A neutral Ga-on-In antisite (site 2 of 2) in In2GaSb3 (P3m1) (under +2% of biaxial strain in the (0001) plane ({111} on the underlying cubic axes), 24-atom cell, from the pure elements) was studied in DFT-LDA (remark: doubtful: it includes the strain energy of another functional's geometry), where its E_form equals 0.13 eV.
Neutral V_N (site 3 of 4) in Ti7NbN8 (titanium niobium nitride) (C2/m, No. 12) (32-atom cell, chemical potentials of the pure elements) was studied in r²SCAN (remark: doubtful: it includes the strain energy of another functional's geometry), where its E_form equals 2.74 eV.
Within PET-OMat-S (machine-learned potential), neutral Cu_i in SnPtSSe3 (P3m1, No. 156) (24-atom cell, chemical potentials of the pure elements) (remark: doubtful: it includes the strain energy of another functional's geometry) is found to have an E_form of 0.75 eV.
Within PBE+D3(BJ), a neutral Se vacancy (site 4 of 5) in Pt3TeSe5 (Cm) (27-atom cell, from the pure elements) is found to have an E_form of 2.43 eV.